Computed values

Task: estimate the RPBE on rescaled r2SCAN geometries result for C at a vacancy trap on the Al sublattice of NiAl in Pm-3m, #221 (C next to 5 Ni and 1 Al, host Ni displaced off the lattice sites, including the vacancy's formation, C taken from diamond, removed Al referred to the pure element) (remark: not checked against measurements).
Answer: solution energy without ZPE correction 3.78 eV